DFT results

We ran DFT (LDA) on PbMgS₂ (lead magnesium sulfide) in R3m (at a pressure of 6 GPa) and found that its change in cell volume is -10.68 %.

When MgY2GeS6 in P-6m2 (at 8 GPa) is calculated with DFT (PBE), the change in cell volume is -10.12 %.

We ran DFT (PBEsol) on La₂RuAlO₆ (lanthanum ruthenium aluminum oxide) in P4/mmm (at a pressure of 3 GPa) and found that its change in cell volume is -1.375 %.

When Ti₃Mo₃Al₂C₄ (titanium molybdenum aluminum carbide) in P3m1 (at a pressure of 10 GPa) is calculated with DFT (r2SCAN), the change in cell volume is -4.360 %.

When RuCo2Ni2Si10 in R3m (at 3 GPa) is calculated with DFT (PBEsol), the change in cell volume is -1.579 %.

We ran DFT (PBEsol) on Pb₂SnTiO₆ (lead tin titanium oxide) in P4/mmm (at a pressure of 6 GPa) and found that its change in cell volume is -3.122 %.

We ran r2SCAN+D3(BJ) on ZnAl2GeO6 in P-6m2 (at 1.5 GPa) and found that its change in cell volume is -1.214 %.

We ran DFT (PBEsol) on Ti₂MoN₃ (titanium molybdenum nitride) in I4/mmm (at a pressure of 16 GPa) and found that its change in cell volume is -4.431 %.